Relaxed structures from a DFT study of interstitial H in amorphous In-Ga-Zn oxide (In:Ga:Zn = 1:3:6)

They can include metastable forms and reference structures, such as a clean host or a free molecule. Learned potentials proposed many of the starting structures, and made any amorphous part.

A periodic cell (Ga21HIn7O84Zn42, charge +1), relaxed in r2SCAN:
155
Lattice="12.4841 0 0 0 12.4841 0 0 0 12.4841" pbc="T T T"
O 6.948 3.001 0.118
Zn 1.38 4.814 0.085
Ga 3.572 7.488 0.054
O 11.681 5.871 0.154
O 0.45 10.88 0.362
Zn 11.402 3.867 0.694
Zn 6.469 4.808 0.706
Zn 2.285 11.469 0.804
O 9.736 2.799 0.858
H 0.003 7.299 0.891
O 2.496 6.152 1.004
O 11.203 0.474 1.178
O 1.571 0.809 1.156
O 8.103 0.252 1.257
O 8.655 5.503 1.297
O 0.412 8.096 1.312
O 4.719 1.331 1.427
In 10.228 6.858 1.371
O 6.189 10.248 1.483
Zn 6.62 1.732 1.57
Zn 3.881 3.117 1.607
O 4.556 7.571 1.623
Ga 9.646 1.207 1.828
O 0.578 4.198 1.84
O 5.255 4.522 2.216
O 10.186 8.748 2.186
Ga 0.215 0.285 2.308
Zn 3.901 5.896 2.442
Zn 1.101 6.278 2.41
Ga 5.684 8.748 2.402
O 2.784 11.229 2.64
Zn 7.364 11.374 2.6
Zn 8.791 4.166 2.696
Zn 4.128 0.031 2.814
O 7.266 7.968 2.854
O 7.571 2.578 3.017
O 11.734 6.557 3.12
In 12.103 9.011 3.11
Ga 1.192 3.232 3.27
O 12.144 11.25 3.315
O 3.025 3.179 3.419
Ga 8.814 8.862 3.41
O 5.984 12.359 3.437
O 0.292 1.666 3.55
O 9.771 0.834 3.641
O 10.506 3.793 3.574
Zn 6.213 3.853 3.835
O 2.593 6.496 3.808
O 8.653 10.629 3.784
O 4.89 9.147 3.992
Zn 1.686 11.074 4.152
Ga 11.499 5.145 4.267
Zn 7.256 6.719 4.346
O 1.421 9.091 4.305
Zn 10.382 11.418 4.322
Zn 11.076 2.132 4.396
O 7.767 4.917 4.358
Zn 3.176 8.365 4.357
Zn 8.188 1.589 4.546
O 0.707 4.434 4.691
O 8.955 7.6 4.736
O 3.851 0.723 4.86
Ga 3.678 2.577 5.066
O 11.317 8.951 5.062
Ga 5.505 12.444 5.178
O 5.409 3.107 5.416
Ga 1.874 5.798 5.382
Ga 10.432 7.523 5.756
O 7.098 0.614 5.899
O 10.703 5.633 5.898
In 5.767 9.165 5.858
O 1.357 11.601 5.895
Zn 8.827 4.746 5.986
O 8.693 2.789 6.135
O 6.435 7.122 6.104
Zn 0.546 8.88 6.081
O 11.357 1.703 6.224
O 3.296 5.178 6.346
O 0.681 6.872 6.293
O 3.88 8.178 6.319
O 5.041 11.088 6.333
O 10.245 11.381 6.303
O 2.41 2.431 6.41
Zn 2.533 0.389 6.606
Zn 6.744 2.481 6.714
Zn 4.719 6.386 6.806
Zn 12.142 11.927 6.758
O 7.537 9.648 6.879
Zn 0.493 2.378 6.976
In 8.205 11.646 7.018
Ga 9.93 2.059 7.339
Zn 12.117 5.775 7.489
O 9.961 7.931 7.487
In 7.902 7.521 7.636
Zn 10.333 9.807 7.609
O 12.3 9.91 7.633
Zn 2.687 3.972 7.701
O 8.422 5.412 7.826
O 0.714 4.09 7.928
Zn 3.207 8.859 7.901
O 0.593 0.664 8.032
O 3.855 0.493 8.052
O 9.11 0.679 8.202
Ga 4.954 11.506 8.154
O 6.759 2.724 8.576
O 5.402 6.022 8.591
O 6.71 11.823 8.649
O 10.532 3.188 8.656
O 1.73 8.09 8.775
Zn 5.777 4.241 8.855
O 4.261 10.026 8.977
Ga 9.534 4.686 9.074
O 3.803 3.464 9.215
Ga 0.512 9.399 9.233
O 11.184 5.687 9.293
O 9.429 10.464 9.292
Ga 3.736 1.614 9.512
O 7.266 8.255 9.473
Zn 7.405 10.16 9.536
Zn 6.971 1.104 9.623
Ga 0.926 0.056 9.704
Zn 10.031 12.384 9.671
In 12.362 3.909 9.837
O 1.504 10.801 9.924
Zn 2.104 6.944 10.224
In 5.717 7.175 10.341
O 5.186 1.141 10.506
O 2.181 1.194 10.468
O 11.732 0.062 10.555
O 1.422 5.204 10.613
O 11.895 8.714 10.587
Zn 3.225 10.06 10.653
O 9.076 4.335 10.838
Zn 3.383 4.46 10.867
Zn 11.301 6.781 10.907
Zn 9.906 9.31 10.88
O 8.536 1.077 10.981
O 3.865 6.338 11.026
O 6.977 10.999 11.336
O 6.607 5.854 11.632
O 2.313 8.514 11.585
O 4.947 8.72 11.593
O 12.42 3.065 11.685
Zn 8.464 6.037 11.743
O 9.644 7.562 11.733
Ga 8.582 2.833 11.817
O 9.859 10.989 11.99
Ga 8.319 12.005 12.044
Zn 0.595 9.139 12.147
O 3.924 11.279 12.135
Zn 4.507 0.696 12.155
Zn 1.507 2.014 12.168
Ga 11.506 11.819 12.238
Ga 5.556 10.291 12.269
O 2.966 3.375 12.422

A periodic cell (Ga21HIn7O84Zn42, charge +1), relaxed in HSE06:
155
Lattice="12.4841 0 0 0 12.4841 0 0 0 12.4841" pbc="T T T"
Ga 3.571 7.492 0.049
O 6.938 2.971 0.089
Zn 1.319 4.865 0.07
O 11.79 5.899 0.124
O 0.448 10.89 0.346
Zn 6.282 4.713 0.597
Zn 11.38 3.874 0.7
O 9.736 2.762 0.833
Zn 2.274 11.476 0.817
H 0.115 7.31 0.889
O 2.484 6.164 0.999
O 1.548 0.814 1.145
O 8.095 0.249 1.248
O 11.193 0.454 1.189
O 8.882 5.498 1.313
O 0.441 8.13 1.324
O 4.721 1.325 1.423
In 10.368 6.89 1.358
O 6.179 10.233 1.479
Zn 6.622 1.731 1.57
Zn 3.818 3.074 1.613
O 4.534 7.586 1.626
Ga 9.639 1.194 1.823
O 0.559 4.193 1.851
O 5.205 4.492 2.192
O 10.241 8.76 2.175
Ga 0.207 0.284 2.307
Zn 3.894 5.905 2.424
Zn 1.129 6.262 2.437
Ga 5.692 8.734 2.398
O 2.773 11.255 2.65
Zn 7.355 11.365 2.588
Zn 8.792 4.2 2.725
Zn 4.135 0.032 2.824
O 7.276 7.95 2.816
O 7.567 2.598 3.008
O 11.779 6.568 3.13
In 12.131 9.021 3.127
Ga 1.168 3.229 3.276
Ga 8.827 8.845 3.342
O 12.153 11.248 3.317
O 2.995 3.147 3.428
O 5.988 12.351 3.442
O 0.278 1.663 3.544
O 9.759 0.838 3.634
O 10.507 3.804 3.599
O 8.661 10.603 3.734
Zn 6.202 3.856 3.817
O 2.618 6.487 3.828
O 4.927 9.116 4.004
Zn 1.679 11.067 4.164
Ga 11.509 5.154 4.265
O 1.439 9.086 4.319
Zn 10.364 11.409 4.313
Zn 11.069 2.128 4.395
O 7.739 4.931 4.36
Zn 7.265 6.745 4.353
Zn 3.197 8.36 4.373
Zn 8.189 1.609 4.539
O 0.713 4.446 4.688
O 8.976 7.602 4.677
O 3.866 0.718 4.871
Ga 3.672 2.564 5.065
O 11.334 8.935 5.06
Ga 5.516 12.441 5.179
O 5.397 3.105 5.398
Ga 1.89 5.789 5.392
Ga 10.409 7.534 5.74
O 7.107 0.611 5.89
O 10.7 5.652 5.882
In 5.784 9.175 5.87
O 1.37 11.598 5.909
Zn 8.822 4.751 5.984
O 8.683 2.797 6.138
O 6.455 7.142 6.119
Zn 0.544 8.839 6.088
O 11.341 1.731 6.226
O 0.701 6.849 6.309
O 3.91 8.192 6.338
O 5.055 11.092 6.337
O 10.237 11.372 6.297
O 2.406 2.425 6.406
O 3.304 5.186 6.369
Zn 2.547 0.387 6.602
Zn 6.738 2.476 6.7
Zn 4.729 6.402 6.831
Zn 12.152 11.888 6.769
O 7.538 9.671 6.889
Zn 0.488 2.352 6.99
In 8.208 11.66 7.021
Ga 9.923 2.072 7.341
Zn 12.101 5.745 7.468
O 9.929 7.935 7.461
Zn 10.322 9.803 7.613
O 12.29 9.891 7.635
Zn 2.667 3.966 7.695
In 7.893 7.517 7.658
O 8.43 5.423 7.828
O 0.696 4.072 7.933
Zn 3.233 8.891 7.911
O 0.568 0.649 8.04
O 3.852 0.494 8.062
O 9.127 0.676 8.19
Ga 4.963 11.521 8.154
O 6.724 2.716 8.56
O 5.411 6.019 8.613
O 6.713 11.834 8.647
O 10.512 3.199 8.664
O 1.754 8.116 8.772
Zn 5.728 4.221 8.855
O 4.268 10.058 8.991
Ga 9.518 4.691 9.088
O 3.78 3.458 9.218
Ga 0.521 9.402 9.228
O 11.172 5.684 9.289
O 9.426 10.454 9.303
Ga 3.719 1.611 9.517
O 7.241 8.255 9.467
Zn 7.404 10.162 9.529
Zn 6.946 1.114 9.627
Ga 0.91 0.059 9.711
Zn 10.021 12.376 9.674
In 12.347 3.929 9.832
O 1.494 10.81 9.919
Zn 2.129 6.957 10.213
In 5.733 7.158 10.363
O 2.163 1.199 10.465
O 5.165 1.156 10.514
O 11.723 0.067 10.563
O 1.422 5.218 10.576
O 11.909 8.723 10.58
Zn 3.215 10.077 10.652
O 9.045 4.333 10.84
Zn 3.329 4.458 10.863
Zn 11.313 6.794 10.89
Zn 9.917 9.307 10.901
O 8.519 1.069 10.976
O 3.877 6.329 11.038
O 6.971 10.991 11.342
O 2.321 8.517 11.579
O 4.955 8.703 11.593
O 12.402 3.1 11.671
O 6.625 5.902 11.7
O 9.677 7.551 11.746
Ga 8.585 2.82 11.81
Zn 8.491 6.006 11.868
O 9.853 10.998 11.99
Ga 8.31 12.002 12.038
Zn 0.603 9.15 12.142
O 3.926 11.264 12.146
Zn 4.502 0.67 12.156
Zn 1.479 2.033 12.162
Ga 11.499 11.821 12.24
Ga 5.555 10.271 12.267
O 2.925 3.393 12.429
